Calculated properties

Formula; Symmetry; Functional; Remark; Mixing enthalpy with respect to Imm2 Zn₃S₂Te and Imm2 Cd₃S₂Te [meV per atom]
ZnCd2S2Te; Cm; HSE06; -; 12.76
ZnCd₅S₄Te₂; P1; WC; doubtful: it includes the strain energy of another functional's geometry; 5.564